## Ta3CrMo2Co3Pt3 (space group P-1)
PBEsol results
mixing energy relative to TaMoCoPt and TaCrCoPt in the Pmmm structure: 6.153 meV atom⁻¹
Poisson's ratio from the Hill-averaged bulk and shear moduli: 0.282
polycrystalline longitudinal elastic wave velocity vl: 5.372 km/s
transverse elastic wave velocity in the polycrystal: 2.958 km/s
Debye temperature ΘD from the average sound velocity: 407.6 K